Computed values

amorphous InGaZnO4 with a low mass density of 5.24 g cm⁻³, Zn atom (bonded to 5 O; to 4 O without the defect; 2.72 Å from the defect) at interstitial H (charge +1; as a hydroxyl; nearest metals Ga at 2.5 Å, Zn at 2.7 Å, In at 2.9 Å, Ga at 3.0 Å and In at 3.0 Å) / HSE06 on r2SCAN geometries (remark: such values missed their lab check; a learned potential made the glass; the sign means little, as η is near 1) / quadrupole coupling C_Q of ⁶⁷Zn: -41.1 MHz